compound	system	functional	remark	result
Ta/N co-substituted polar orthorhombic ZrO2, Ta at 3.12% of the cation sublattice and N at 1.56% of the anion sublattice	stress-free, single Zr31TaO63N special quasirandom structure, collective polarization reversal through the Pbcm intermediate with oxygen crossing the cation planes	r2SCAN+rVV10	-	V/N_cation at the transition state 33.02 Å³; calculated VBM–CBM gap (at the transition state) 3.98 eV
tetragonal ZrO2 (P42/nmc)	coherent with the (101) plane of the polar phase at +2% biaxial strain, in its own most stable orientation	r2SCAN+rVV10	-	average volume per cation 34.25 Å³; in-plane film stress, averaged over the two in-plane directions (tensile > 0) 4.5 GPa
ZnO constrained to the flat-layered hexagonal structure with Mg (50% of total cations) segregated to every second cation layer along [0001]	unstrained Zn24Mg24O48 supercell	r2SCAN+rVV10	-	average volume per cation 22.12 Å³; ratio of lattice constants c/a 1.232
wurtzite GaN with La on 25% of the cation sites	stress-free, one quasi-random Ga36La12N48 cell, uniform polarization reversal through the layered hexagonal structure	r2SCAN+rVV10	-	V/N_cation at the transition state 27.33 Å³; transition-state c/a ratio 1.450; calculated VBM–CBM gap (at the transition state) 1.08 eV
polar o-ZrO2 with 3.12% of the cations replaced by Ba and 1.56% of the O sites left vacant as compensation	biaxially strained (+1%) (111) film, single Zr31BaO63 SQS, coherent polarization reversal by exchange of the polar and nonpolar spacer layers	r2SCAN+rVV10	-	V/N_cation at the transition state 34.56 Å³; calculated VBM–CBM gap (at the transition state) 4.26 eV
polar orthorhombic (Pca21) Hf0.5Zr0.5O2 with Ge on 6.25% of the cation sites	(001) film at -3% biaxial strain, one quasi-random Hf15Zr15Ge2O64 cell, uniform polarization reversal through the tetragonal structure	r2SCAN+rVV10	-	V/N_cation at the transition state 32.01 Å³; calculated VBM–CBM gap (at the transition state) 4.45 eV
polar orthorhombic (Pca21) ZrO2 with C on 3.12% of the cation sites	0 GPa, Zr31CO64 quasirandom supercell, single configuration	r2SCAN+rVV10	-	average volume per cation 33.94 Å³; mean polar shift of the anions from ideal fluorite positions 0.274 Å
tetragonal (P42/nmc) ZrO2 with Gd on 12.5% of the cation sites, Si on 6.25% of the cation sites and compensating vacancies on 3.12% of the O sites	stress-free, one quasi-random Zr26Gd4Si2O62 cell	r2SCAN+rVV10	the tetragonal cell is distorted, and is tetragonal only on average	average volume per cation 33.92 Å³